Calculated properties

triclinic Cu2SiO3(SeO3) (P1); r2SCAN+rVV10; atomic volume 12.5 Å³/atom
orthorhombic PaNiAg4 (Pmmn); DFT (r2SCAN); atomic volume 17.9 Å³/atom
1T-VSe2 (P-3m1); r2SCAN+D4; atomic volume 20.8 Å³/atom
trigonal Ba2Ca3O5 (P-3m1); DFT (r2SCAN); atomic volume 16.3 Å³/atom
hexagonal Ta5AuC4 (P63/mmc); DFT (r2SCAN); atomic volume 12.6 Å³/atom
tetragonal SrTa2H7 (I41md); DFT (r2SCAN); atomic volume 9.1 Å³/atom
monoclinic Pd2Bi (C2/m); r2SCAN+rVV10; atomic volume 18.4 Å³/atom
triclinic MoSeF7 (P-1); r2SCAN+U+rVV10; atomic volume 15.3 Å³/atom
CmPS3 (P-1); r2SCAN+rVV10; atomic volume 24.0 Å³/atom
monoclinic Al2RhSe5 (Pm); r2SCAN+rVV10; atomic volume 24.0 Å³/atom
triclinic InTaF3 (P-1); DFT (r2SCAN); atomic volume 19.5 Å³/atom
orthorhombic CsMn2SbBr2 (P222); DFT (r2SCAN); atomic volume 34.0 Å³/atom
Sr3BiO5 (Cc); DFT (r2SCAN); atomic volume 17.1 Å³/atom
Mo2PdCu (Pmm2); DFT (r2SCAN); atomic volume 14.4 Å³/atom
Sr2LaO3 (Pnma); DFT (r2SCAN); atomic volume 20.6 Å³/atom
Sr3LaTa3Nb6Te3O36 (P-3m1); DFT (r2SCAN); atomic volume 13.8 Å³/atom